Compound & Space group & Functional & Bulk elastic modulus [GPa] \\
\hline
Al3As2Sb & Imm2 & MACE-MPA-0 (machine-learned potential) & 68 \\